{"formula": "initially bare α-MoO3(010), after adsorbing 5.4 HCl per nm²", "case": "1.29 nm² cell", "xc": "rev-vdW-DF2//r2SCAN+rVV10", "remark": "a rebuilt layer, which a real surface needn't reach; the slab may be too thin", "shift of the vacuum level from the unmodified surface (against the potential deep in the slab) [eV]": -0.44}
{"formula": "β-gallium oxide", "sg": "C2/m, #12", "case": "C at the O position, S = 1/2 center of charge -1 and roughly Cs symmetry, on the O site coordinated by 3 Ga at 1.87 Å on average", "xc": "HSE06", "net spin on all the C atoms [electrons]": 0.81, "net spin on all the Ga atoms [electrons]": 0.04, "net spin on all the O atoms [electrons]": 0.15}
{"formula": "In-Zn-O in the amorphous phase (In:Zn at. ratio 5:1)", "case": "O atom (neighbours In at 2.14 Å (which has 5 O), In at 2.14 Å (6 O), In at 2.23 Å (6 O), In at 2.30 Å (6 O)), defect-free, melt-quenched sample 6, broadened by 1 eV, energy scale aligned to the experimental peak of ZnO", "xc": "LAK with a full core hole on r2SCAN geometries", "remark": "such values missed their lab check; a learned potential made the glass", "onset of the O K-edge absorption (where the cross-section reaches 0.25 Mb) [eV]": 531.76, "centroid of the O K-edge absorption (over 528 to 548 eV) [eV]": 538.06, "peak energy of the O K-edge absorption (1st of 2 peaks) [eV]": 533.6, "peak energy of the O K-edge absorption (2nd of 2 peaks) [eV]": 539.4}
{"formula": "Cl_O in amorphous Ga-Zn oxide (Ga:Zn = 1:1)", "case": "n-type limit (E_F at the CBM), references ½Cl2 and ½O2", "xc": "DD-PBE0", "remark": "a learned potential made the glass; not checked against measurements; some of its traps are shallow in r2SCAN, and may ionise in a larger cell", "standard deviation over sites of the formation energy (charge -1) [eV]": 0.44}
{"formula": "hydrogen-doped anatase TiO2 (I41/amd), 1.56% O-site substitution, 9.1×10²⁰ cm⁻³", "case": "regularly spaced neutral dopants, constrained to the pristine r2SCAN cell, no SO coupling", "xc": "r2SCAN", "remark": "the same calculation in HSE06 missed its lab check", "Fermi level above the valence band edge [eV]": 2.937, "optical effective mass of the electrons [m_e]": 0.941, "unscreened plasma energy [eV]": 1.16}
{"formula": "zirconium disilicide", "sg": "Cmcm, #63", "case": "free-standing (010) slab, 4.71 nm thick,, 31 atomic layers, Si termination top and bottom, bulk-truncated d_12(Si–Zr) = 2.14 Å, 300 K, I ∥ [001], site-projected within atomic spheres", "xc": "r2SCAN", "share of the ballistic conductance carried by surface states (over 75% of their weight within 5 Å of the surface) [%]": 27}
{"formula": "interstitial O near the a-Al2O3/a-SiO2 interface", "case": "a-Al2O3 side, 2.7 Å from interface 1, nearest neighbors 1 Al and 1 Si (q = 0), 3 Al (q = -2)", "xc": "HSE06", "remark": "one site in one model; its depth differs with its charge", "net spin moment (charge state -1) [μB]": 1, "length of the O atom's shortest bond, to Si (charge state -1) [Å]": 1.593, "intrinsic atomic orbital (IAO) charge of the O atom (charge state -1) [e]": -0.85, "largest Hirshfeld spin of one atom, on O (charge state -1) [μB]": 0.69}
{"formula": "α-cristobalite SiO2(101) surface with 4.9 single silanol groups per nm²", "case": "band of the O-H stretch of OH bonded to Hf and Si (one mode per cell) at the reacting site after the step Hf-O-H* + SiMe3(NMe2) → Hf-O-SiMe3* + HNMe2 (earlier: HfCl4 binds at O-H and loses Cl as HCl, then H2O replaces the grafted group's Cl with OH, releasing HCl (three times)), cell area 1.6 nm²", "xc": "PBEsol", "remark": "such values missed their lab check in r2SCAN+rVV10; another conformer than in r2SCAN+rVV10; the product may have lower forms", "harmonic wavenumber [cm-1]": 3545}
{"formula": "ZnTe (space group F-43m) doped with 5.6×10²⁰ cm⁻³ I occupying 3.12% of the Te sublattice", "case": "neutral dopant repeated periodically, cell clamped at the dopant-free r2SCAN+rVV10 lattice, SO coupling ignored", "xc": "LAK on r2SCAN geometries", "remark": "not checked against measurements", "shift of the valence band edge on doping (aligned at the host's cores) [eV]": -0.060, "spectral weight kept by the valence band edge [%]": 98, "share of the valence band edge on I [%]": 1.0, "shift of the conduction band edge on doping (aligned at the host's cores) [eV]": -0.074, "spectral weight kept by the conduction band edge [%]": 95, "share of the conduction band edge on I [%]": 2.1}
{"formula": "M-phase (P21/c) Hf0.5Zr0.5O2 (-111) film with 6 layers of metal ions and vacuum on both sides", "case": "Hf and Zr in alternate planes, bare, doped with 1 La for Hf and 1 F for O per 44 Å² cell, dopants in the middle layers", "xc": "r2SCAN+rVV10", "remark": "not checked against measurements", "mean effective coordination number of La": 6.8, "mean bond length of La [Å]": 2.352, "mean Bader charge of La [e]": 2.16, "mean number of cations bound to F": 3, "mean bond length of F [Å]": 2.240, "mean Bader charge of F [e]": -0.79}
{"formula": "C-type yttrium oxide", "case": "Zr–vacancy complex (Zr_Y–Va_Y), charge -1, spin 1/2, on the Y site with 6 O at a mean 2.28 Å and the Y site with 6 O at a mean 2.28 Å, about C1 symmetry, nucleus: O with 3 Y at 2.28 to 2.40 Å, with the most spin", "xc": "PBEsol on HSE06 geometries", "remark": "this charge is never the stable one", "isotropic ¹⁷O hyperfine coupling a [MHz]": -20.0, "axial ¹⁷O hyperfine coupling b (A∥ = a + 2b) [MHz]": -87.2, "quadrupole coupling eQVzz/h of ¹⁷O [MHz]": -10.5, "net spin on the atom (in its Voronoi cell) [electrons]": 0.618}
{"formula": "Si–C scission (cluster: Si(OSiH3)(OH)2-CH3, model for: low-k OSG, etchant: aq. NH2O⁻)", "case": "1 M etchant, 3 more waters treated explicitly, associative channel", "xc": "r2SCAN-D4/SMD//B3LYP-D4", "remark": "this method missed its lab check; the change with temperature is unreliable; B3LYP-D4 and ωB97M-V disagree, so the saddle may be misplaced", "log10 of the Eyring rate per bond in s⁻¹ (80 °C, 1 mol/L of etchant)": -9.2}
{"formula": "phosphorus", "sg": "Cmce, #64", "case": "black-P-type (axes a < c < b), [101] shear on the (010) plane, remaining stresses zero", "xc": "r2SCAN+rVV10", "stiffness of the softest long-wavelength acoustic wave (at 14% shear strain) [GPa]": 0.7}
{"formula": "amorphous In-Zn oxide (In:Zn = 1:1)", "case": "O atom (bonded to 2 In and 2 Zn; 3.44 Å from the defect) at interstitial H (charge +1; as a hydroxyl; nearest metals Zn at 2.5 Å, Zn at 2.5 Å, Zn at 2.5 Å, In at 2.7 Å and In at 2.8 Å)", "xc": "LAK on r2SCAN geometries", "remark": "such values missed their lab check; a learned potential made the glass; includes a lasting rearrangement of the glass", "quadrupole coupling C_Q of ¹⁷O [MHz]": 1.90}
{"formula": "surface step HCOOH* + I* → HCOO* + HI* on an Mo(321) slab carrying 5.4 preadsorbed I atoms per nm²", "case": "surface cell area 1.11 nm²", "xc": "r2SCAN+rVV10//rev-vdW-DF2", "remark": "not checked against measurements; the layer rearranges into a higher form than its reference, and a lower one may exist", "reaction energy (each species adsorbed separately) [eV]": 0.60}
{"formula": "In-Zn-O in the amorphous phase (In:Zn at. ratio 1:5)", "case": "Zn atom (bonded to 5 O; to 4 O without the defect; 2.96 Å from the defect) at an O vacancy with one H 4.0 Å away (charge -1; as H on metal; the missing O was bonded to 4 Zn; the metals nearest to the vacant site are In at 1.9 Å, Zn at 2.0 Å, Zn at 2.0 Å, Zn at 2.0 Å and In at 3.2 Å)", "xc": "HSE06 on r2SCAN geometries", "remark": "such values missed their lab check; a learned potential made the glass; it may ionize in a larger cell; metals trap two of the electrons, and in HSE06 such forms are almost never as stable as charge +1", "quadrupole coupling C_Q of ⁶⁷Zn [MHz]": -16.3}
{"formula": "Si-Si bond cleavage in Si(SiH3)2(OH)-SiH3 (a cluster model of silicon) by OH⁻ in aqueous solution", "case": "1 M etchant, 2 more waters treated explicitly, associative channel", "xc": "PBE0-D3(BJ)/SMD//B3LYP-D4", "remark": "this method missed its lab check", "Gibbs energy of the reactant complex relative to the separated reactants (25 °C) [kJ/mol]": -31.4, "Gibbs energy of the first transition state relative to the separated reactants (Si-O forms and H transfer, 25 °C) [kJ/mol]": 30.9, "Gibbs energy of the first intermediate relative to the separated reactants (adduct, 25 °C) [kJ/mol]": 8.4, "Gibbs energy of the second transition state relative to the separated reactants (Si-Si breaks, 25 °C) [kJ/mol]": 22.6, "Gibbs energy of the second intermediate relative to the separated reactants (with the bond broken and a new group on the center, 25 °C) [kJ/mol]": -0.4, "Gibbs energy of the third transition state relative to the separated reactants (H transfer, 25 °C) [kJ/mol]": -1.1}
{"formula": "IGZO", "sg": "P2/m, #10", "case": "Au at the Ga position, Ga and Zn ordered in rows, charge -1, spin 1/2, about Cs symmetry, nucleus: Zn with 5 O at 1.99 to 2.12 Å, 3.13 Å from the atom with the most spin, mean of 2 alike", "xc": "HSE06", "quadrupole coupling eQVzz/h of ⁶⁷Zn [MHz]": -11.2, "field-gradient asymmetry η": 0.78, "net spin on the atom (in its Voronoi cell) [electrons]": -0.001, "net s spin on the atom (in its PAW sphere) [electrons]": -0.001, "net p spin on the atom (in its PAW sphere) [electrons]": -0.001}
{"formula": "HBr adsorbed on a bare amorphous HfO2 slab", "case": "coverage 0.84 per nm², reacted: split into Br (on Hf) and H (on O), 1 Br-H bond opened", "xc": "HSE06-D3//r2SCAN+rVV10", "remark": "not checked against measurements; one small patch, and a learned potential made the glass; other products may be lower", "reactive adsorption energy from the gas (negative if exothermic) [eV]": -2.88}
{"formula": "surface reaction HCHO_ads → HCO_ads + H_ads on Ir(111) with 2.9 × 10¹⁴ cm⁻² of preadsorbed PF3", "case": "surface cell area 1.03 nm²", "xc": "harmonic transition-state theory on rev-vdW-DF2", "remark": "this method missed its lab check on clean surfaces' barriers; the saddle is mainly another motion than the bond's breaking", "log10 of the forward rate constant in s⁻¹ (200 °C)": 12.1, "log10 of the forward rate constant in s⁻¹ (300 °C)": 12.2, "log10 of the forward rate constant in s⁻¹ (400 °C)": 12.3, "log10 of the backward rate constant in s⁻¹ (300 °C, per site at unit coverages)": 5.6}
{"formula": "germanium", "case": "substitutional Pt, at the measured lattice, charge -1, spin 1/2, about Cs symmetry, nucleus: Ge with 4 Ge at 2.45 to 2.49 Å, 3.85 Å from the atom with the most spin, mean of 2 alike", "xc": "r2SCAN on HSE06 geometries", "remark": "sensitive to the k-mesh", "net spin on the atom (in its Voronoi cell) [electrons]": 0.019}
{"formula": "intermediate in the aqueous oxidation of the Si-H bond of SiH(SiH3)2-H (a cluster model of silicon) by HO2⁻", "case": "2 further explicit waters, etchant at 1 mol/L, multistep oxidation; at this point: adduct", "xc": "B3LYP-D4/C-PCM", "Si-H distance (bond to the leaving group) [Å]": 1.497, "Si-O distance (new bond) [Å]": 1.899, "angle between the new bond and the bond to the leaving group [degrees]": 90}
{"formula": "WAl5", "sg": "P6322, #182", "case": "O–vacancy complex (O_i–Va_Al), Al(6g) vacancy", "xc": "PBEsol + defect scattering theory", "remark": "not checked against measurements; only the initial slope, as a whole at.% may add far less", "residual resistivity in the dilute limit (averaged over directions) [μΩ cm per at.%]": 20.2}
{"formula": "cubic scandium oxide", "sg": "Ia-3, #206", "case": "Ar hopping between interstitial positions, path: the lowest for long-range travel, charge 0", "xc": "HSE06", "remark": "not checked against measurements", "lowest principal value of the saddle's elastic dipole less the ground state's orientation average (positive if it expands the crystal) [eV]": -9.9, "middle principal value of the saddle's elastic dipole less the ground state's orientation average (positive if it expands the crystal) [eV]": 5.5, "highest principal value of the saddle's elastic dipole less the ground state's orientation average (positive if it expands the crystal) [eV]": 10.1}